GGA-PBEsol predicts that orthorhombic PdPtSn₂ intermetallic (space group Pmn2₁) has a ΔEf of -0.6 eV atom⁻¹. r²SCAN predicts that MoPd6Al (space group P4/mmm) has a ΔEf of -0.3 eV atom⁻¹.